DFT results

transition-state theory on r2SCAN+rVV10 (no better than guessing on published processes) predicts that the initial uptake of Mo(CO)6 after the inhibitor trimethylamine (100 Pa; a full layer wherever it stays) on W(110) (bare) against a-Si3N4 terminated by NH2 at 4.3 per nm² and NH at 4.3 per nm² (precursor at 10 Pa) (remark: this method missed its lab check on sticking probabilities; first steps on ideal surfaces, not a film's selectivity; one patch of a glass that a learned potential made; the slab has a lower form; this approach missed its lab check on selectivity; uptake on W(110) is rough) has a log10 of the ratio of the uptake rate on W(110) to that on Si3N4 at 150 °C of 3.9, a log10 of the ratio of the uptake rate on W(110) to that on Si3N4 at 250 °C of 2.8 and a log10 of the ratio of the uptake rate on W(110) to that on Si3N4 at 350 °C of 2.0.